Computed values

At the r²SCAN on HSE06 geometries level, Mn replacing Ga in wurtzite gallium mononitride (charge 0, spin 2, about C3v symmetry, nucleus: Ga with 4 N at 1.94 to 1.95 Å, 4.5 Å from the atom with the most spin, mean of 3 alike) (remark: the isotropic part lacks core polarization; in a test radical the isotropic part was over 25% off the all-electron value) shows a ⁶⁹Ga isotropic hyperfine coupling of 0.31 MHz and a dipolar hyperfine coupling T(⁶⁹Ga) (A∥ = A_iso + 2T) of 0.20 MHz.
At the DD-PBE0 on HSE06 geometries level, a Zn-site vacancy adjacent to Al replacing Zn in InGaZnO₄ (indium gallium zinc oxide) in P2/m (Ga and Zn ordered in rows, charge 0, spin 1/2, about C1 symmetry, nucleus: Ga with 4 O at 1.87 to 1.88 Å, 2.36 Å from the atom with the most spin) (remark: this charge is never the stable one; the isotropic part lacks core polarization) shows a ⁶⁹Ga isotropic hyperfine coupling of -69.1 MHz and a dipolar hyperfine coupling T(⁶⁹Ga) (A∥ = A_iso + 2T) of 1.23 MHz.
At the DD-PBE0 on HSE06 geometries level, Co on Ga's site in β-Ga2O3 in C2/m (charge -1, spin 3/2, on the Ga site with 6 O at a mean 2.00 Å, about Cs symmetry, nucleus: Ga with 4 O at 1.84 Å, 3.26 Å from the atom with the most spin) (remark: the isotropic part lacks core polarization) shows a ⁶⁹Ga isotropic hyperfine coupling of 2.63 MHz and a dipolar hyperfine coupling T(⁶⁹Ga) (A∥ = A_iso + 2T) of 0.47 MHz.